LAK on r2SCAN geometries gives a Zn atom (neighbours O at 1.86, 1.91, 1.99 and 2.11 Å; nearest metal In at 2.97 Å; 2.72 Å from the defect) at interstitial H (charge 0; as H on metal; nearest metals Zn at 1.7 Å, Zn at 2.7 Å, Zn at 2.8 Å, Ga at 2.9 Å and Zn at 3.0 Å) in InGaZnO$_4$ in the amorphous phase (remark: a learned potential made the glass; the isotropic part lacks core polarization; this form is never the stable one in HSE06) a ⁶⁷Zn isotropic hyperfine parameter A$_{iso}$ of -8.1 MHz, a smallest-magnitude principal value of the ⁶⁷Zn hyperfine tensor of -7.6 MHz, a ⁶⁷Zn HFC tensor principal value of intermediate magnitude of -8.1 MHz and a largest-magnitude ⁶⁷Zn A-tensor principal component of -8.6 MHz.
HSE06 on r2SCAN geometries gives a Zn atom (neighbours O at 1.94, 1.96, 2.00 and 2.09 Å; nearest metal Ga at 2.86 Å; 4.67 Å from the defect) at an O vacancy holding one H (charge 0; as H on metal; the missing O was bonded to 1 Ga and 3 Zn; nearest metals Ga at 1.7 Å, Zn at 2.1 Å, Zn at 2.1 Å, Zn at 2.5 Å and Ga at 3.2 Å) in amorphous GaZnO_x (Ga/Zn = 1/5) (remark: not checked against measurements; a learned potential made the glass; the isotropic part lacks core polarization; this form is never the stable one in HSE06) a ⁶⁷Zn isotropic hyperfine parameter A$_{iso}$ of 4.4 MHz, a smallest-magnitude principal value of the ⁶⁷Zn hyperfine tensor of 4.0 MHz, a ⁶⁷Zn HFC tensor principal value of intermediate magnitude of 4.1 MHz and a largest-magnitude ⁶⁷Zn A-tensor principal component of 5.1 MHz.